Task: estimate the r2SCAN with HSE06 band edges result for Se on the Cd site (Se_Cd) in CdBeSe2 [Pna21] (Δμ at the growth limit of lowest defect ΔH_f).
Answer: formation energy with Fermi level at valence band top (charge +2) 0.73 eV, formation energy with Fermi level at valence band top (charge +1) 0.88 eV, formation energy with Fermi level at valence band top (charge 0) 1.49 eV, formation energy with Fermi level at valence band top (charge -1) 3.28 eV and formation energy with Fermi level at valence band top (charge -2) 5.12 eV

Task: estimate the r2SCAN with HSE06 band edges result for Rb2Na3ReO6 [C2/m] (remark: only lower bounds).
Answer: n type limit below conduction band -0.18 eV

Task: estimate the r2SCAN result for a random alloy of Ti0.625Ir0.375O2 [Pbca].
Answer: mean sizes of spin moments in atomic spheres (Ir) 0.19 μB

Q: What does r2SCAN with HSE06 band edges give for a Cl atom occupying an O lattice site (Cl_O) in CaAs2O6 [P-31m]?
A: The zero phonon line (hole capture at charge 0) is 4.50 eV, the relaxation energy (hole capture at charge 0) is 1.48 eV, the mean phonon energy (hole capture at charge 0) is 65 meV, the lower bound on the Huang Rhys factor (hole capture at charge 0) is 22.9, the classical barrier to nonradiative capture (hole capture at charge 0) is 1.54 eV and the emission peak if radiative (hole capture at charge 0) is 3.02 eV.

Task: estimate the HSE06 result for the (01-12) surface of Co3InSnS2 [R-3m] (terminated by S over 2 Co, from the bulk band edges).
Answer: ionization potential 5.70 eV

Task: estimate the r2SCAN+rVV10 with HSE06 band edges result for a Ni atom occupying a Sn lattice site (Ni_Sn) in Cu2MgSnTe4 [I-42m].
Answer: transition level above valence band (0/-1) 0.35 eV and transition level below conduction band (0/-1) 0.58 eV

Q: What does r2SCAN give for the (10-12) surface of TmCuGe [P63/mmc] (ending in CuGe over 2 Tm)?
A: The surface energy is 1.32 J/m².

Task: estimate the r2SCAN result for the (110) surface of PdAl2 [Fm-3m] (terminated by PdAl2 over PdAl2).
Answer: outer atoms move out from slab middle (Pd) -0.03 Å and outer atoms move out from slab middle (Al) -0.11 Å

Task: estimate the r2SCAN result for the (101) surface of LaAl4 [I4/mmm] (terminated by Al over Al and Al).
Answer: work function 4.43 eV

Q: What does DD-RSH-CAM give for a Se monovacancy (V_Se) in Hg2P2Se6 [C2/c] (site (0.21, 0.11, 0.16), multiplicity 8, Wyckoff letter f)?
A: The transition level above valence band (0/-2) is 2.09 eV and the transition level below conduction band (0/-2) is 0.04 eV.

Q: What does r2SCAN give for hole self-trapping in Y2ZnO4 [C2/m]?
A: The trapping energy is 0.57 eV, the level above valence band is 1.95 eV and the distortion energy is 1.38 eV.

Task: estimate the r2SCAN result for the (111) surface of A15 Mo3Sn [Pm-3n] (ending in Sn over 3 Mo).
Answer: work function 4.44 eV

Q: What does r2SCAN give for the (110) surface of Zr(C2O4)(OH)2 [C2/c] (ending in O over CH)?
A: The surface energy is 0.96 J/m².

Q: What does r2SCAN give for the (010) surface of CaPdSi [P21/c] (ending in CaPdSi over CaPdSi)?
A: The surface energy is 1.11 J/m².

Q: What does r2SCAN give for a randomly mixed alloy of Y0.75Ga1.25Se3 [Cc] (remark: The cell didn't keep the structure that is given, since its atoms moved up to 2.6 Å from their sites, so its values are those of a distorted form)?
A: The mixing energy is -28.6 meV/atom, the interaction parameter is -0.305 eV per shared site, the density is 4.76 g/cm³ and the volume above Vegard's law is -8.7 %.

Task: estimate the HSE06 result for Si on O's site in Dy2O3 [Ia-3].
Answer: zero phonon line (hole capture at charge +3) 3.30 eV, relaxation energy (hole capture at charge +3) 0.94 eV, mean phonon energy (hole capture at charge +3) 51 meV, lower bound on the Huang Rhys factor (hole capture at charge +3) 18.3, classical barrier to nonradiative capture (hole capture at charge +3) 1.49 eV and emission peak if radiative (hole capture at charge +3) 2.36 eV

Q: What does r2SCAN give for a defect pair of a Sc atom occupying a Ga lattice site and a F atom occupying a N lattice site (Sc_Ga–F_N) in wurtzite GaN [P63mc]?
A: The metastable transition level above valence band (+2/+1) is 2.11 eV and the metastable transition level above valence band (+1/0) is 1.85 eV.

Q: What does r2SCAN+rVV10 give for a neutral Hg monovacancy (V_Hg) in HgZnTe2 [I-42d] (Hg-rich limit)?
A: The defect formation energy is 1.43 eV.

Task: estimate the r2SCAN result for the (101) surface of SrCa4O5 [C2/m] (terminated by SrCa4O5 over SrCa4O5).
Answer: surface energy 0.73 J/m²

Q: What does HSE06 give for a P atom occupying a S lattice site (P_S) in B1 SrS (remark: further charges may be stable)?
A: The transition level above valence band (+3/0) is 0.60 eV, the transition level below conduction band (+3/0) is 2.85 eV, the transition level above valence band (0/-1) is 1.60 eV and the transition level below conduction band (0/-1) is 1.85 eV.

Task: estimate the r2SCAN with HSE06 band edges result for a N atom occupying a Se lattice site (N_Se) in cubic RuSe2 (Δμ at the growth limit of lowest defect ΔH_f) (remark: further charges may be stable).
Answer: formation energy with Fermi level in mid gap 3.44 eV

Q: What does r2SCAN with HSE06 band edges give for O vacancy in Zn4V2O9 [P21] (site 2a at 0.01 0.18 0.08) (remark: further charges may be stable)?
A: The unpaired electrons (charge +2) is 0.00, the unpaired electrons (charge +1) is 1 and the unpaired electrons (charge 0) is 0.00.

Q: What does HSE06 give for a randomly mixed alloy of SnO0.128S1.872 [P-3m1]?
A: The gaps to the conduction edge at other points (Γ) is 3.05 eV.

Task: estimate the HSE06 result for the (100) surface of enargite-type Cu3PSe4 (terminated by CuPSe2 over Cu2Se2, from the bulk band edges).
Answer: ionization potential 5.85 eV